Calculated properties

Au1 Ca5 Si2 (Fmmm, No. 69), point defect Hf_{Ca} (site 2 of 3), sublattice concentration 1/20 by GGA-PBEsol -> energy of substitution 0.78 eV
C1 Ge3 Si4 (Pmm2, No. 25), point defect N_{C}, sublattice concentration 1/4 by r²SCAN -> energy of substitution -1.21 eV
Ag1 Au2 In2 Sn1 (P-4m2, No. 115), point defect Bi_{Sn}, sublattice concentration 1/4 by r²SCAN -> energy of substitution 0.27 eV
Au1 Ga4 Pt3 Sr2 (C222, No. 21), point defect Si_{Ga} (site 2 of 3), sublattice concentration 1/12 by r2SCAN+SOC (remark: doubtful: it includes the strain energy of another functional's geometry) -> energy of substitution -0.05 eV
Bi2Te3-type indium(III) telluride (R-3m, No. 166), point defect Sc_{In}, sublattice concentration 1/14 by r²SCAN (remark: doubtful: it includes the strain energy of another functional's geometry) -> energy of substitution -2.37 eV
CsK4CuO2Se (P4/mmm), N substituting for O, 1 in 8 by r2SCAN+D3(BJ) -> energy of substitution 4.58 eV
C1 Nb1 Sn1 V1 (P-3m1, No. 164), point defect Zr_{V}, sublattice concentration 1/8 by GGA-PBEsol -> energy of substitution -0.55 eV
In3Ga5Te4Se4 (Pm), As substituting for Se (site 4 of 4), 1 in 8 by r2SCAN+D3(BJ) -> energy of substitution 1.39 eV
Al1 C1 Ti3 (Cmcm, No. 63), point defect N_{C}, sublattice concentration 1/6 by r²SCAN -> energy of substitution -2.04 eV
NbS (P3m1), Ga substituting for Nb, 1 in 18 by PET-OMat-S (machine-learned potential) -> energy of substitution 1.78 eV
Mg2 Mn1 O6 Pb1 (R3, No. 146), point defect In_{Mg} (site 1 of 2), sublattice concentration 1/8 by GGA-PBEsol -> energy of substitution 2.47 eV
Hf3PtS8 (C2/m), Bi substituting for S (site 3 of 4), 1 in 24 by DFT-LDA (remark: doubtful: it includes the strain energy of another functional's geometry) -> energy of substitution 2.41 eV
Bi1 Br1 Ca4 Te2 (I4/mmm, No. 139), point defect Se_{Te}, sublattice concentration 1/10 by GGA-PBEsol -> energy of substitution -0.62 eV
alpha-Sn (Fd-3m), Li substituting for Sn, 1 in 32 by r²SCAN (remark: doubtful) -> energy of substitution 1.30 eV
W4AlSe8 (F-43m), Br substituting for Se (4-fold site), 1 in 16 by mBEEF (remark: doubtful: it includes the strain energy of another functional's geometry) -> energy of substitution 0.38 eV
C1 Hf1 N1 Zr1 (P4mm, No. 99), point defect Nb_{Zr} (next to 2 C and 4 N), sublattice concentration 1/12 by GGA-PBEsol -> energy of substitution 1.29 eV
ordered Zr0.25Ti0.75V2 (P3m1, No. 156), point defect Cr_{V} (site 1 of 4), sublattice concentration 1/24 by r²SCAN -> energy of substitution -0.10 eV
ferroelectric lithium tantalate (R3c, No. 161), point defect Sb_{Ta}, sublattice concentration 1/14 by r2SCAN+D3(BJ)-ATM -> energy of substitution 5.46 eV
ordered WSe0.5Te1.5 (P-3m1, No. 164), point defect As_{Se}, sublattice concentration 1/8 by r²SCAN (remark: doubtful: it includes the strain energy of another functional's geometry) -> energy of substitution 1.37 eV
RbTlCdSe2 (C2/m), Cl substituting for Se (3-fold site), 1 in 12 by HSE -> energy of substitution 0.36 eV
M-type lutetium tantalate (C2/c, No. 15), point defect Re_{Lu}, sublattice concentration 1/4 by optB86b-vdW (remark: doubtful: it includes the strain energy of another functional's geometry) -> energy of substitution 9.94 eV
Ba1 Ga4 O7 (Pmn21, No. 31), point defect Ge_{Ga} (site 2 of 2), sublattice concentration 1/16 by PET-OMat-S (machine-learned potential) -> energy of substitution 0.90 eV
Bi4 Ge1 Te7 (P-3m1, No. 164), point defect Sr_{Bi} (site 2 of 2), sublattice concentration 1/16 by HSE (remark: doubtful: it includes the strain energy of another functional's geometry) -> energy of substitution -2.16 eV
As1 Ga1 In1 Sb1 (Pmn21, No. 31), point defect Pb_{Ga}, sublattice concentration 1/8 by HSE -> energy of substitution 1.35 eV
L12 Ni3Sn (Pm-3m, No. 221), point defect Ge_{Sn}, sublattice concentration 1/8 by GGA-PBEsol -> energy of substitution -0.27 eV
β-zinc molybdate, point defect Br_{O} (2-fold site), sublattice concentration 1/16 by HSE -> energy of substitution 1.90 eV
Mg2Rh3In (P4/mmm), Al substituting for In, 1 in 4 by r2SCAN+SOC -> energy of substitution -1.07 eV
Cu2 O5 Sr3 (Immm, No. 71), point defect N_{O} (site 2 of 3), sublattice concentration 1/25 by HSE (remark: doubtful: it includes the strain energy of another functional's geometry) -> energy of substitution 4.73 eV
ordered Sr0.5Ca0.5Si2 (P-3m1, No. 164), point defect Sc_{Ca}, sublattice concentration 1/4 by LAK -> energy of substitution 0.59 eV
Al2 As3 B3 Sb2 (C2, No. 5), point defect Ge_{Al} (site 2 of 2), sublattice concentration 1/10 by PET-OMat-S (machine-learned potential) -> energy of substitution 1.06 eV
Nb1 Pt9 Zn2 (P4/mmm, No. 123), point defect Al_{Zn}, sublattice concentration 1/4 by r²SCAN -> energy of substitution -1.40 eV
germanium phosphide, point defect Si_{P} in a sheet, sublattice concentration 1/18 by SevenNet-0+D3(BJ) (machine-learned potential) -> energy of substitution 0.86 eV